We ran PBE+D3(BJ) on a sheet of SnO [Pmn21] (1 layer) and found that its hole mass (harmonic mean over directions) is 1.013 m_e.
We ran rev-vdW-DF2 on Hf1 Pt1 S2 Te2 [Pm, monoclinic] and found that its lattice constant a is 6.188 Å, its lattice constant b is 3.761 Å and its lattice constant c is 6.190 Å.
When Ga1 In2 O6 Sc1 [R3, rhombohedral] is calculated with DFT (PBEsol), the elastic constant C33 is 241.1 GPa, the elastic constant C44 is 67.42 GPa, the highest zone-centre vibration of the computed cell is 616.2 cm⁻¹, the energy of mixing from GaIn3O6 and GaSc3O6 in the R3 structure is 8.627 meV/atom, the Poisson's ratio (Hill average) is 0.325 and the longitudinal speed of sound in a polycrystal is 6.622 km/s.
We ran DFT (PBE) on a neutral Si-on-C antisite defect (Si_C) (site 1 of 3) in C5 Si4 Sn1 [I-4m2, tetragonal] (50 atoms per supercell, pure elements as reference) and found that its defect formation energy is 3.16 eV.
When Sb replacing Te (Sb_Te) (next to 3 Ta) in S6 Ta1 Te2 W3 [P3m1, trigonal] (sublattice concentration 1/6) is calculated with PBE+D3(BJ), the density of states within about 0.4 eV of the Fermi level is 0.176 states/eV per atom.
We ran DFT (LDA) on a (001)-oriented film of Si2 Ti1 (thickness ≈ 9 Å) and found that its density of states within about 0.2 eV of the Fermi level is 0.806 states/eV per atom.
When BaSrSnTiO6 [F-43m] is calculated with RPBE (remark: doubtful: the cell and its end members may not have kept one structure), the energy of mixing from Ba2SnTiO6 and Sr2SnTiO6 in the Fm-3m structure is 4.888 meV/atom.
As measured, ZnSe (F-43m) has an electron affinity of 4.09 eV (300 K). We ran revPBE+D3(BJ) on the (10-10) surface of wurtzite ZnSe [P6_3mc, hexagonal] (slab thickness = 10.5 Å) and found that its electron affinity is 3.86 eV.
We ran DFT (PBEsol) on a neutral Hf vacancy (site 3 of 4) in a sheet of Hf6Ta2TeSSe14 (24-atom cell, from the pure elements) (remark: doubtful: it includes the strain energy of another functional's geometry) and found that its defect formation energy is 5.19 eV.
We ran DFT (PBE) on Ta substituting for W (site 3 of 3) in W3MoO12 [P4] (1 in 6) (remark: doubtful) and found that its substitution energy is -0.51 eV.
We ran WC on the (11-20) surface of MgPtO2 [R-3m] (5.9 Å film) and found that its calculated band gap is 0.00 eV.
When Ag1 Li1 S1 [Cmcm, orthorhombic] is calculated with PET-MAD-S 1.6 (machine-learned potential) (remark: doubtful: it relaxed to a cell whose proportions differ from the given one's by over 8%), the energy of formation is -0.75 eV per atom.
When a neutral Ta-on-W antisite defect (Ta_W) in Mo1 P3 Ta1 W1 [P3m1, trigonal] (24 atoms per supercell, pure elements as reference) is calculated with optB88-vdW (remark: doubtful: it includes the strain energy of another functional's geometry), the defect formation energy is -1.02 eV.
We ran LAK on a neutral As vacancy defect (Vac_As) (3-fold site) in As2 S3 [C2/m, monoclinic] (30-site supercell, μ_As at the As-rich limit) (remark: doubtful: it includes the strain energy of another functional's geometry) and found that its defect formation energy is 1.10 eV.
As measured, GaSe (phase not stated) has an electron affinity of 3.35 eV. We ran DFT (LDA) on an isolated sheet of 2H beta-GaSe (2 monolayers) and found that its electron affinity is 4.37 eV.
We ran PET-MAD-S 1.6 (machine-learned potential) on the (010) surface of O4 Ru1 V1 [Cmmm, orthorhombic] (slab thickness = 13.3 Å) and found that its surface energy is 0.67 J/m².
We ran PW91 on the (10-11) surface of hexagonal diamond Si (hydrogen-terminated film, 10.3 Å thick) and found that its ionization potential is 4.69 eV.
When a (10-10)-oriented film of Fe2 Ni1 (approximately 10 Å thick, {211} in cubic notation, with ruthenium replacing the outermost iron) is calculated with PW91, the density of states within about 0.2 eV of the Fermi level is 1.264 states/eV per atom, the spin polarisation near the Fermi level is -25.47 % and the largest spin moment on one atom is 2.615 μB.
When the (10-10) surface of TlIn [R-3m] (4.0 Å film) is calculated with PET-MAD-S 1.6 (machine-learned potential), the surface energy is 0.40 J/m².
When a neutral O vacancy defect (Vac_O) in Ni1 O6 P2 [P-31m, trigonal] (27 atoms/cell) is calculated with DFT (PBEsol) (remark: not the ground state), the net spin moment of the cell is 6 μB and the largest spin moment on one atom is 1.628 μB.
When Ag replacing Cd (Ag_Cd) in zinc-blende CdO (sublattice concentration 1/16) is calculated with DFT (PBE), the net spin moment of the cell is 1.074 μB and the largest spin moment on one atom is 0.282 μB.
When an isolated sheet of Br1 Cr1 S1 is calculated with DFT (PBE), the lattice constant a is 3.547 Å, the lattice constant b is 4.737 Å, the mean distance to the nearest neighbour is 2.432 Å, the height between the outermost atoms is 5.657 Å and the mean distance from Cr to its 6 nearest neighbours is 2.442 Å.
We ran DFT (PBE) on the (100) surface of RuNiSi4 [C2/m] (6.3 Å film) and found that its density of states within about 0.2 eV of the Fermi level is 0.491 states/eV per atom.
When Hf3N2 [C2/m] is calculated with DFT (r2SCAN), the lattice constant a is 5.542 Å, the lattice constant b is 3.200 Å, the lattice constant c is 7.973 Å, the density is 13.60 g/cm³, the mean distance to the nearest neighbour is 2.261 Å and the mean distance from Hf to its 3 nearest neighbours is 2.275 Å.
When O1 Sb2 Te2 [C2/m, monoclinic] is calculated with PBE+D3(BJ), the volume is 26.3 Å³ per atom.
When the (100) surface of Ge2 Mo1 Si2 Ti1 [C2, monoclinic] (slab thickness = 4.2 Å) is calculated with vdW-DF-cx (remark: doubtful: it includes the strain energy of another functional's geometry), the surface energy is 1.61 J/m².
We ran DFT (PBE) on the (11-20) surface of Cd1 Hg1 Se3 Zn1 [P3m1, trigonal] (slab thickness = 6.3 Å) (remark: doubtful: it includes the strain energy of another functional's geometry) and found that its surface energy is 0.21 J/m².
We ran DFT (PBE) on a (100) film of CsNa2BO3 (about 9 Å thick, with Se for the outermost O) and found that its mean distance to the nearest neighbour is 1.991 Å, its height between the outermost atoms is 10.34 Å and its distance from a replaced site to the nearest atom of the rest of the film is 2.180 Å.
We ran SevenNet-0+D3(BJ) (machine-learned potential) on S9 Sb8 Se3 [Pm, monoclinic] and found that its energy of formation is -0.37 eV per atom.
When Pb substituting for Al (site 2 of 2) in defect chalcopyrite CdAl2Te4 [I-4] (1 in 10) is calculated with hybrid DFT (HSE06), the calculated widest gap near the Fermi level is 1.141 eV, the calculated gap between filled and empty levels is 0.489 eV and the largest spin moment on one atom is 0.124 μB.
We ran DFT (PBE) on a neutral O vacancy defect (Vac_O) (site 3 of 4) in Ge1 O8 Si1 Sn2 [Cmm2, orthorhombic] (24 atoms/cell) and found that its mean outward shift of the defect site's first shell of neighbours is -0.148 Å and its largest shift of a host atom is 0.541 Å.
We ran DFT (r2SCAN) on a neutral In-on-Sb antisite in InGaPSb [P2221] (32-atom cell, from the pure elements) (remark: doubtful) and found that its defect formation energy is 1.41 eV.